First-principles data

Task: estimate the DFT (PBEsol) result for Lu3Se2S2 (P-1).
Answer: electronic DOS in a window of about ±0.4 eV centered on the Fermi energy 0.220 states/eV per atom

Q: What does PET-OMat-S (machine-learned potential) give for a (110)-oriented Y2Ni3 surface (Cmce) (film 8.8 angstroms in thickness)?
A: The surface energy σ is 1.35 J m-2.

Task: estimate the r2SCAN meta-GGA result for La2CuNiRu2Ge4 (C222).
Answer: electronic DOS in a window of about ±0.4 eV centered on the Fermi energy 0.666 states/eV per atom, G_H 51.50 GPa, aggregate Young's modulus Y (VRH) 133.9 GPa, LaNiRuGe2–LaCuRuGe2 mixing energy (I-4m2 endmembers as reference) 0.501 meV per atom, Hill-averaged Poisson ratio 0.300 and longitudinal wave speed c_L in a polycrystal 4.720 km/s

Q: What does r2SCAN+rVV10 give for the point defect Mg(Li) in layered LiRhO2 (R-3m) (1 in every 13 substituted)?
A: The substitution energy is 0.25 eV.

Task: estimate the DFT-LDA result for a (100)-oriented Sr2Ca2SbBiO surface (I4mm) (film 9.5 angstroms in thickness) (remark: doubtful: it includes the strain energy of another functional's geometry).
Answer: surface energy σ 1.04 J m-2

Q: What does optB88-vdW give for the point defect Hg(Zn)^0 (site 2 of 7) in HgZn7SeTe7 (Pm) (32-atom supercell, referenced to the pure elements) (remark: doubtful: it includes the strain energy of another functional's geometry)?
A: The E_f is 1.20 eV.

Q: What does DFT-LDA give for the point defect Ge(Si) in MgNiSi (I4/mmm) (1 in every 10 substituted) (remark: doubtful: it includes the strain energy of another functional's geometry)?
A: The substitution energy is 0.15 eV.

Task: estimate the HSE06 hybrid DFT result for ScIrGa (Pnma).
Answer: calculated band gap E_g 0.00 eV

Task: estimate the r2SCAN meta-GGA result for the (100) surface of PdAg5 (Cmmm) (4.0 Å film).
Answer: average nearest-neighbor distance 2.770 angstrom, vertical distance between the film's topmost and bottommost nuclei 2.441 angstrom and shortest interatomic distance d_min 2.756 angstrom

Q: What does r2SCAN meta-GGA give for a (10-10)-oriented BaSr surface (P-3m1) (film 14.7 angstroms in thickness)?
A: The average nearest-neighbor distance is 4.304 angstrom, the vertical distance between the film's topmost and bottommost nuclei is 13.08 angstrom and the shortest interatomic distance d_min is 4.237 angstrom.

Task: estimate the r2SCAN meta-GGA result for the point defect As(Si) (6-fold site) in Zr2Ni12Si7 (P-3) (1 in every 14 substituted).
Answer: electronic DOS in a window of about ±0.4 eV centered on the Fermi energy 0.519 states/eV per atom

Q: What does DFT (PBEsol) give for a (100) film of In8Se (≈11 Å thick, In → Ga substitution at the outermost In sites)?
A: The electronic DOS in a window of about ±0.2 eV centered on the Fermi energy is 0.411 states/eV per atom.

Task: estimate the optB88-vdW result for the point defect Co(Ni) in Hf2TiNi4Si4 (Immm) (1 in every 12 substituted) (remark: doubtful: it includes the strain energy of another functional's geometry).
Answer: substitution energy 0.08 eV

Q: What does HSE06 hybrid DFT give for Ba2CdS3 (Pnma)?
A: The calculated widest DOS gap near the Fermi level E_F is 3.187 eV and the calculated E_gap (HOMO-LUMO) is 3.187 eV.

Q: What does DFT (PBEsol) give for a (101)-oriented Hf5PtZn4 surface (P4/mmm) (film 6.5 angstroms in thickness)?
A: The calculated band gap E_g is 0.00 eV.

Q: What does HSE06 hybrid DFT give for InGa4As5 (I-4m2)?
A: The calculated widest DOS gap near the Fermi level E_F is 0.962 eV and the calculated E_gap (HOMO-LUMO) is 0.962 eV.
Measurements on Ga0.8In0.2As (alloy, F-43m) find a band gap of 1.13 eV (film, 300 K, direct, epitaxial single crystal on (100) GaAs, n = 1e17 to 1e18 cm-3, electroreflectance).